Calculated properties

Crystal	Space group	System	Functional	Remark	Result
tetragonal ordered TiFeCoAl0.5Ga0.5	No. 115	-	r2SCAN meta-GGA	-	E_form -0.44 eV per atom
trigonal Al3CoNi	No. 156	-	DFT-LDA	-	DOS within ~0.2 eV of E_F 0.531 states/eV per atom
cubic Cu3Mg	No. 221	at the lattice parameters of Cu3Ag	WC	-	DOS within ~0.2 eV of E_F 0.310 states/eV per atom
monoclinic V2Mo2O7	No. 12	-	GGA-PBEsol	-	E_form -2.00 eV per atom
tetragonal YFe2GeP	No. 107	+1.2% uniaxial deformation along [110]	DFT-LDA	-	DOS within ~0.2 eV of E_F 0.551 states/eV per atom
GeSnO2Br2	P4mm	-	DFT-LDA	-	DOS within ~0.2 eV of E_F 0.528 states/eV per atom
rhombohedral Sr2AuO2I	No. 166	-	GGA-PBEsol	-	calculated density 6.063 g/cm³; avg. NN distance r_NN 2.378 Å; a-axis lattice constant 4.095 Å; lattice parameter c 30.05 Å; average nearest-neighbor distance at the 2-coordinate Au site 1.997 Å
orthorhombic HfMoZr2Si4	No. 47	-	rMS-RPBEl	doubtful: it includes the strain energy of another functional's geometry	E_form -0.36 eV per atom